Crystal & Case & Theory & Remark & Energy of the transition state less that on the clean surface, both relative to the gas [eV] \\
\hline
CH$_{3}$OH* → CH$_{2}$OH* + H*, Ru(10$\bar{1}$5), 1.2 chd nm⁻² precoverage & 1.69 nm² cell, chd: 1,3-cyclohexadiene & optB88-vdW//rev-vdW-DF2 & the same calculation in rev-vdW-DF2 missed its lab check on clean surfaces' barriers; the clean surface's cell may differ in width & 0.34 \\